| crystal | space group | system | theory | remark | result |
|---|---|---|---|---|---|
| Ga2AlBAs4 | P3m1 | (11-20) surface, 7.7 Å film | PBE+D3(BJ) | - | electron affinity 3.98 eV |
| SnSi2CGe2 | Imm2 | - | optB88-vdW | - | computed band gap 0.00 eV |
| HfGeO4(010) surface | Cmmm | t_film = 10.0 Å | PBE | - | surface energy 1.19 J/m² |
| L11 NiCu(10-10) surface | - | t_film = 5.0 Å | RPBE | - | magnetic moment 0.19 μB per atom |
| InGaAl2Sb4 | Cm | (010) surface, 11.0 Å film | revPBE+D3 | - | ionization energy 4.45 eV |
| Mg2Hg2SeS3 | Fmm2 | Br substituting for S (site 1 of 2), 1 in 12 | PBEsol | - | computed widest gap near the Fermi level 0.870 eV; computed gap between filled and empty levels 0.000 eV |
| Ga2AlAs2Sb | Imm2 | neutral As vacancy (next to 2 Al and 2 Ga), calculated in a cell of 30 atoms | r²SCAN+D4 | - | computed gap between filled and empty levels 0.000 eV |
| ordered Cd0.5Zn0.5O | P3m1 | substitutional Cu on the Zn site, ε_biaxial = -2.4%, strain plane (0001) in the ordered-cell basis, doping level 1/9 | PBEsol | - | net spin moment of the cell 1.074 μB; largest spin moment on one atom 0.559 μB |
| HfPt2Se3Te3 | P3m1 | substitutional Sn on the Hf site, 1 out of 4 | PBE+D3(BJ) | doubtful: the average over energy may be far from the value at the Fermi level itself, and can even change the other way | density of states within about 0.4 eV of the Fermi level 0.288 states/eV per atom |
| GaAlS3 | Cc | - | PW91 | - | computed smallest direct gap 2.308 eV |
| MgSiO3 | C2/m | neutral Si vacancy, calculated in a cell of 30 atoms | PBEsol | doubtful | net spin moment of the cell 2 μB |
| Zn2Sn3O8 | P63mc | N substituting for O (next to 3 Sn), 1 in 16 | LDA | - | computed gap between filled and empty levels 0.165 eV |